First-principles data

HfTeS (C2/m, no. 12) / r²SCAN+rVV10 / field gradient Vzz (Te): -4.18 ×10²¹ V/m² / field gradient's asymmetry (Te): 0.69 / field gradient Vzz (S): -1.48 ×10²¹ V/m² / field gradient's asymmetry (S): 0.56 / quadrupole coupling size (S): 2.48 MHz / highest NQR line (S): 1.30 MHz
PtSbTe4 (P2/m) / r²SCAN+rVV10 / field gradient Vzz (Sb): 7.58 ×10²¹ V/m² / field gradient's asymmetry (Sb): 0.77 / quadrupole coupling size (Sb): 99.6 MHz / highest NQR line (Sb): 27.4 MHz
MgZn₆Ga (Pmm2, no. 25) / r²SCAN / field gradient Vzz (Mg): 0.31 ×10²¹ V/m² / field gradient's asymmetry (Mg): 0.21 / quadrupole coupling size (Mg): 1.49 MHz / highest NQR line (Mg): 0.443 MHz / field gradient Vzz (Ga): 2.40 ×10²¹ V/m² / field gradient's asymmetry (Ga): 0.32
filled skutterudite EuPt₄Ge₁₂ / r²SCAN / field gradient Vzz (Ge): 4.93 ×10²¹ V/m² / field gradient's asymmetry (Ge): 0.25 / quadrupole coupling size (Ge): 23.4 MHz / highest NQR line (Ge): 3.87 MHz
Hf2CBi (P63/mmc) / r²SCAN / field gradient Vzz (Hf): 8.58 ×10²¹ V/m² / field gradient's asymmetry (Hf): 0.00 / quadrupole coupling size (Hf): 699 MHz / highest NQR line (Hf): 150 MHz / field gradient Vzz (C): 0.07 ×10²¹ V/m² / field gradient's asymmetry (C): 0.00
Au₄Sn₂Sb (P2₁/m, no. 11) / r²SCAN / field gradient Vzz (Sb): 9.63 ×10²¹ V/m² / field gradient's asymmetry (Sb): 0.80 / quadrupole coupling size (Sb): 126 MHz / highest NQR line (Sb): 34.6 MHz
BaCo2Sn4O11 (C2/c) / r²SCAN+U / field gradient Vzz (Ba): -7.48 ×10²¹ V/m² / field gradient's asymmetry (Ba): 0.01 / quadrupole coupling size (Ba): 42.7 MHz / highest NQR line (Ba): 21.4 MHz
La₂RhPt₃Al₄ (P-4m2, no. 115) / r²SCAN / field gradient Vzz (La): 5.06 ×10²¹ V/m² / field gradient's asymmetry (La): 0.58 / quadrupole coupling size (La): 25.2 MHz / highest NQR line (La): 5.21 MHz / field gradient Vzz (Rh): 4.38 ×10²¹ V/m² / field gradient's asymmetry (Rh): 0.00